{"formula": "Si", "sg": "Fd-3m", "case": "interstitial Ar at the extrinsic stacking fault on (111), charge 0", "xc": "r2SCAN (VASP)", "Ar Bader charge (most energetically favorable site at or next to the fault plane) [e]": -0.2, "d_min(Ar–Si) at the lowest-energy site in or beside the fault [Å]": 2.663, "Bader charge of Ar far from the fault [e]": -0.2, "minimum Ar–Si distance far from the fault plane [Å]": 2.544, "defect relaxation volume away from the fault, in the bulk-like region [Å^3]": 25.0}